Calculated properties

Calculations on NaPbCuF6 (P312) with r2SCAN yield a me* (∥ ab) of 6.5 m_0 and a me* along c of 4.4 m_0.

With r2SCAN, we obtain for ClNaO2Se (P21/m, monoclinic) an effective electron mass in the b direction of 0.21 m_0, an electron effective mass at 10° from the c axis of 1.9 m_0 and an electron effective mass at 10° from the normal to the bc plane of 13 m_0.